| compound | system | functional | remark | trap energy ET − Ev in GaAs band-edge reference, vertical transition -1 → 0 [eV] | reorganisation energy released in charge state 0 after vertical charge transition from -1 [eV] | configuration coordinate displacement ΔQ for the 0/-1 transition [amu^½ Å] |
|---|---|---|---|---|---|---|
| an O vacancy near the interface of HfO2 on Ga-terminated GaAs(001) | 0.4 Å into the amorphous HfO2 from interface 2, the lower cation-terminated (001) face of GaAs against HfO2, at a site bonded to 2 Ga + 1 Hf | HSE06 | one site in one model; one charge is only metastable; this method missed its lab check; includes rebonding | 1.08 | 0.70 | 8.8 |